Computed values

## La3 Sb2 Te1 (P-3m1, No. 164)
SevenNet-0 (machine-learned potential) results
elastic constant C44: 34.89 GPa
Poisson's ratio (Hill average): 0.318
longitudinal speed of sound in a polycrystal: 3.639 km/s
transverse speed of sound in a polycrystal: 1.879 km/s
elastic Debye temperature: 191.7 K

## Ba2 Cd1 H6 (P-3m1, No. 164)
SevenNet-0 (machine-learned potential) results
elastic constant C44: 16.21 GPa
Poisson's ratio (Hill average): 0.310
longitudinal speed of sound in a polycrystal: 3.516 km/s
transverse speed of sound in a polycrystal: 1.844 km/s
elastic Debye temperature: 250.8 K

## RuPdGe2 (P4/mmm)
MACE-MPA-0 (machine-learned potential) results
elastic constant C44: 6.10 GPa
Poisson's ratio (Hill average): 0.449
longitudinal speed of sound in a polycrystal: 4.205 km/s
transverse speed of sound in a polycrystal: 1.277 km/s
elastic Debye temperature: 176.4 K

## Al3 Lu4 N7 (R3m, No. 160)
PET-OMat-S (machine-learned potential) results
elastic constant C44: 124.5 GPa
Poisson's ratio (Hill average): 0.250
longitudinal speed of sound in a polycrystal: 6.160 km/s
transverse speed of sound in a polycrystal: 3.557 km/s
elastic Debye temperature: 523.9 K

## Zr4PdAg (P4/mmm)
PET-OMat-S (machine-learned potential) results
elastic constant C44: 58.35 GPa
Poisson's ratio (Hill average): 0.335
longitudinal speed of sound in a polycrystal: 4.502 km/s
transverse speed of sound in a polycrystal: 2.244 km/s
elastic Debye temperature: 272.1 K

## Al1 Cu1 Ir1 Mg1 (F-43m, No. 216)
rev-vdW-DF2 results
elastic constant C44: 90.03 GPa
Poisson's ratio (Hill average): 0.351

## Au2 Sr1 Zr1 (P4/mmm, No. 123)
PET-OMat-S (machine-learned potential) results
elastic constant C44: 21.90 GPa
Poisson's ratio (Hill average): 0.334
longitudinal speed of sound in a polycrystal: 3.111 km/s
transverse speed of sound in a polycrystal: 1.554 km/s
elastic Debye temperature: 180.1 K

## InAlTe3 (R32)
PET-OMAD-S (machine-learned potential) results
elastic constant C44: 9.94 GPa
Poisson's ratio (Hill average): 0.378
longitudinal speed of sound in a polycrystal: 3.447 km/s
transverse speed of sound in a polycrystal: 1.528 km/s
elastic Debye temperature: 166.9 K

## As3 Be4 Na1 (R-3m, No. 166)
PET-OMat-S (machine-learned potential) results
elastic constant C44: 26.78 GPa
Poisson's ratio (Hill average): 0.221
longitudinal speed of sound in a polycrystal: 5.465 km/s
transverse speed of sound in a polycrystal: 3.272 km/s
elastic Debye temperature: 426.4 K

## Ca1 In1 Li1 Zr1 (F-43m, No. 216)
BEEF-vdW results
elastic constant C44: 39.47 GPa
Poisson's ratio (Hill average): 0.244
longitudinal speed of sound in a polycrystal: 4.434 km/s
transverse speed of sound in a polycrystal: 2.580 km/s
elastic Debye temperature: 294.0 K

## SrAgSn (P63/mmc)
MACE-MPA-0 (machine-learned potential) results
elastic constant C44: 22.85 GPa
Poisson's ratio (Hill average): 0.246
longitudinal speed of sound in a polycrystal: 3.112 km/s
transverse speed of sound in a polycrystal: 1.805 km/s
elastic Debye temperature: 194.6 K

## As2 Cd2 Cs1 K1 (P4mm, No. 99)
PET-OMAD-S (machine-learned potential) results
elastic constant C44: 11.73 GPa
Poisson's ratio (Hill average): 0.230
longitudinal speed of sound in a polycrystal: 2.778 km/s
transverse speed of sound in a polycrystal: 1.646 km/s
elastic Debye temperature: 176.3 K